compound & symmetry & case & functional & remark & fault energy after the whole slip (relaxed only along the normal) [mJ/m²] \\
\hline
RhAl & Pm-3m & slip by 1/2[1-11] on (110), under 3% compressive strain along the plane's normal, counting the work against that constant stress & PBEsol on r2SCAN geometries & not checked against measurements & 1634 \\
HfC & Fm-3m & slip by 1/6[-1-12] on (111) & LDA on r2SCAN geometries & not checked against measurements & 3011 \\
cubic zirconium(IV) carbide (ZrC) & Fm-3m & shear displacement of 1/6[-1-12] across the (111) slip plane & RPBE on r2SCAN geometries & not checked against measurements & 2579 \\